{"compound": "MgAl3ZrN5", "space_group": "R3m", "method": "DD-RSH-CAM with spin-orbit coupling", "computed excess of the least direct gap over the band gap by DD-RSH-CAM [eV]": 0.70}
{"compound": "Sc3HfN4", "space_group": "Pm-3m", "method": "r2SCAN meta-GGA", "density [g/cm³]": 6.75, "energy above competing phases [meV/atom]": -1, "cohesive energy [eV/atom]": 6.88, "states at Fermi level [per eV per atom]": 0.14}
{"compound": "ordered In0.5Al0.5P", "space_group": "P-42c", "method": "r2SCAN+rVV10", "density [g/cm³]": 3.72, "energy above competing phases [meV/atom]": 7, "cohesive energy [eV/atom]": 3.91}
{"compound": "ScNbB4", "space_group": "Immm", "method": "r2SCAN meta-GGA", "phonon-limited resistivity at 300 K [μΩ cm]": 8.0}
{"compound": "antiperovskite Ca3BiN", "space_group": "Pm-3m", "method": "r2SCAN meta-GGA", "energy of formation [eV/atom]": -1.22}
{"compound": "HfZr2TiO8", "space_group": "P-1", "method": "HSE06 hybrid DFT", "computed band gap [eV]": 4.39}
{"compound": "tetragonal trilead tetraoxide", "method": "phonons at Γ and the response to a field (r2SCAN)", "static permittivity, as AMSET was given it": 15.7, "polar phonon's effective energy [meV]": 38}
{"compound": "YIrH6", "space_group": "R-3m", "method": "HSE06 hybrid DFT", "computed least direct gap [eV]": 3.04}
{"compound": "pyrochlore yttrium hafnate", "space_group": "Fd-3m", "method": "r2SCAN meta-GGA", "electronic permittivity": 4.20, "lowest optical vibration at Γ [cm⁻¹]": 48, "highest vibration at Γ, with the longitudinal shift [cm⁻¹]": 800, "mean frequency of the polar vibrations [cm⁻¹]": 133, "least principal static permittivity": 35.9}
{"compound": "Zn2ScAlO5", "space_group": "P6_3/mmc", "method": "r2SCAN meta-GGA", "density [g/cm³]": 4.73, "energy above competing phases [meV/atom]": 45, "cohesive energy [eV/atom]": 5.45}
{"compound": "Ti6Fe15Si7", "space_group": "R-3", "system": "double counting: fixed, bands: r2scan, kelvin: 600", "method": "r2SCAN+DMFT at 600 K with a fixed double counting", "resistivity's change with a tenth of the assumed scattering rate [%]": 61}
{"compound": "Sc4Ir7Ge6", "space_group": "Im-3m", "method": "r2SCAN meta-GGA", "net moment [μB/atom]": 0.00}
{"compound": "CaBC5", "space_group": "Amm2", "method": "DFT (PBEsol)", "energy of formation [eV/atom]": -0.20}
{"compound": "Na2InAlGe4", "space_group": "Cc", "method": "r2SCAN+rVV10", "net moment [μB/atom]": 0.00}
{"compound": "CoNi7Si8", "space_group": "P-1", "method": "r2SCAN meta-GGA", "bulk modulus [GPa]": 185}
{"compound": "Zn2GeS4", "space_group": "I-42m", "system": "temperature: 300", "method": "r2SCAN meta-GGA", "lattice thermal conductivity in its best direction at 300 K by the Boltzmann equation in r2SCAN [W/(m K)]": 16.68, "mean lattice thermal conductivity with one isotope of each element at 300 K by the Boltzmann equation in r2SCAN [W/(m K)]": 12.99, "share of the heat-carrying phonons' scattering that is by four-phonon collisions at 300 K by the Boltzmann equation in r2SCAN [%]": 10.0, "free path beyond which half of the heat is carried at 300 K by the Boltzmann equation in r2SCAN [nm]": 158.0, "lattice thermal conductivity along a at 300 K by the Boltzmann equation in r2SCAN [W/(m K)]": 10.28, "lattice thermal conductivity along b at 300 K by the Boltzmann equation in r2SCAN [W/(m K)]": 10.28}
{"compound": "TmHO", "space_group": "F-43m", "method": "r2SCAN meta-GGA", "volume [Å³/atom]": 11.5}
{"compound": "LiCu3Bi8Te2", "space_group": "P3m1", "method": "r2SCAN+rVV10", "shear modulus [GPa]": 16, "Young's modulus [GPa]": 43}
{"compound": "defect chalcopyrite mercury gallium sulfide", "system": "(101) face", "method": "r2SCAN+rVV10", "surface energy [J/m2]": 0.59}
{"compound": "Na12HfO6", "space_group": "R-3", "method": "r2SCAN meta-GGA", "energy of formation [eV/atom]": -1.45}
{"compound": "NaCaTiTaO6", "space_group": "P-1", "method": "r2SCAN meta-GGA", "energy of formation [eV/atom]": -3.16}
{"compound": "AgBe3AlO5", "space_group": "P-3m1", "method": "r2SCAN meta-GGA", "volume [Å³/atom]": 8.5}
{"compound": "distrontium germanide", "space_group": "Fm-3m", "system": "temperature: 600", "method": "derived from AMSET without the carriers' screening of phonons (r2SCAN's bands fitted to HSE06's, with spin-orbit coupling), and from the phonons' Boltzmann equation (r2SCAN)", "peak figure of merit with electrons at 600 K for the calculated lattice": 0.34}
{"compound": "PrNi4B", "space_group": "P6/mmm", "method": "r2SCAN meta-GGA", "shear modulus [GPa]": 75, "Young's modulus [GPa]": 196}